DFT results

[r2SCAN+rVV10] otherwise H-covered Si(110), gain peak (mostly the scissor of PH2 bonded to Si) in the infrared difference spectrum (after less before, reacting groups only, field normal to the surface, 20 cm-1 line width) of the step PH3(g) → PH2* + H* (at two bonded surface atoms (bare Si and bare Si)), 1.3 nm² cell (remark: the product may have lower forms): harmonic vibrational frequency = 1073 cm^-1
[PBEsol] amorphous SiO₂ surface carrying 4.1 × 10¹⁴ OH/cm², band of the antisymmetric C-H stretch of CH3 bonded to N (the 3rd highest in wavenumber of 3 such; 2 modes per cell) at the reacting site after the step O-H* + O-Hf(C5H5)(NMe2)2* → (O)2Hf(C5H5)(NMe2)* + HNMe2 (earlier: HfCp(NMe2)3 binds at O-H and loses NMe2 as HNMe2), 1.5 nm² per periodic cell (remark: such values missed their lab check in r2SCAN+rVV10; one small patch, and a learned potential made the glass; the product may have lower forms): ω_harm (intensity-weighted mean) = 2941 cm^-1